Calculated properties

PBEsol ΔSCF on r2SCAN+rVV10 geometries predicts that a surface Hf atom (bonded to 6 O, and to O of the adsorbate; 1.1 Å below the adsorbate-free surface's top heavy atom) beside intact adsorbed acetylacetone (enol) on (001)-oriented monoclinic HfO$_2$ after surface hydroxylation (7.6 × 10¹⁴ OH/cm² in bridging sites) (coverage 0.95 per nm²) (remark: its lab check passed, but had no case like this; at best metastable, as a reacted form is lower; less sure for a transition metal in a compound) has a ΔE$_B$(Hf 4f7/2) relative to the substrate line of 0.02 eV.